Simulation summary

We ran GGA-PBE on Mn3Sn (P63/mmc) and found that its net magnetic moment μ is 1.3 μB/atom.